## amorphous HfO2 with a surface fluorine density of 6.7 nm⁻², surface Hf atom (bonded to 4 O and 2 F, and to F of the adsorbate; 3.4 Å below the adsorbate-free surface's top heavy atom) beside intact adsorbed WF6, coverage 0.84 per nm²
PBEsol ΔSCF on r2SCAN+rVV10 geometries results
remark: its lab check passed, but had no case like this; one small patch, and a learned potential made the glass; the surface is metastable, as it has a lower form; its calibration, in a metal, may not carry over; a bond of the surface opens; less sure for a transition metal in a compound
BE(Hf 4f7/2) relative to E_vac of the surface prior to adsorption (single-line experimental calibration): 22.39 eV